DFT results

Compound  Space group  Method  Result
monoclinic Cl8 K1 Sr2 Ti1  No. 10  r2SCAN+U+rVV10  density of states effective mass for electrons 7.7 m_e; N_c at 300 K 5.3e+20 cm⁻³; energy of the next same-spin conduction band above the lowest conduction band 0.01 eV; absolute energy difference between the majority- and minority-spin conduction band edges 0.65 eV; m_h* 6.4 m_e; m_h* (DOS) 3.6 m_e
orthorhombic Cu6 Th1  No. 62  DFT (r2SCAN)  N(E_F) with SOC 0.43 per eV per atom
tetragonal Bi2 Nd1 Ni2  No. 129  DFT (r2SCAN)  density of states at the Fermi level 0.43 per eV per atom
monoclinic Cr1 Cu1 F6 Li1  No. 15  r2SCAN+U  formation energy relative to the convex hull 15 meV/atom; mass density 4.15 g/cc
Sc6Pd5Sn  Cmmm  DFT (r2SCAN)  Fermi-level DOS projected onto Sc 3d orbitals (per eV per Sc atom) 0.71; Fermi-level DOS projected onto Pd 4d orbitals (per eV per Pd atom) 0.22; Fermi-level DOS projected onto Sn 5s orbitals (per eV per Sn atom) 0.037; Fermi-level DOS projected onto Sn 5p orbitals (per eV per Sn atom) 0.43
orthorhombic Ge1 La3 Sn1  No. 69  DFT (r2SCAN)  mean Bader atomic volume of lanthanum 26.6 Å^3; mean Bader atomic volume of tin 39.2 Å^3; mean Bader atomic volume of germanium 32.3 Å^3
orthorhombic As1 Ba1 Na3 Sb2 Sr2  No. 38  r2SCAN+rVV10  mean net atomic charge of Na from Bader analysis 0.77 e; mean net atomic charge of Ba from Bader analysis 1.23 e; mean net atomic charge of Sr from Bader analysis 1.38 e; mean net atomic charge of Sb from Bader analysis -2.08 e; mean net atomic charge of As from Bader analysis -2.15 e
trigonal Ba1 Cd2 Sb2  No. 164  r2SCAN+rVV10  density of states effective mass for electrons 0.43 m_e; N_c at 300 K 7.2e+18 cm⁻³; energy separation to the next conduction band 0.76 eV; m_h* 0.29 m_e; m_h* (DOS) 0.58 m_e; effective density of states for holes at T = 300 K 1.1e+19 cm⁻³